{"formula": "amorphous SiO2 with a surface Si-CH3 density of 4.1 nm⁻²", "case": "P atom (in a molecule with no bond to the surface; bonded to 3 O and C) of intact adsorbed BuPO3H2, adsorbate coverage of 0.69 per nm²", "xc": "HSE06 ΔSCF on r2SCAN+rVV10 geometries", "remark": "its lab check passed, but had no case like this; one small patch, and a learned potential made the glass", "P 2p3/2 BE (vs. E_vac of the adsorbate-free surface, one-point calibration to experiment) [eV]": 138.07}
{"formula": "the gas-phase dissociative ionization e⁻ + BH2(OEt) → BH2⁺ + OEt + 2 e⁻", "xc": "CCSD(T)//ωB97X-D3(BJ)", "remark": "not checked against measurements; a structure keeps a stray imaginary mode", "thermochemical onset at 0 K [eV]": 14.24}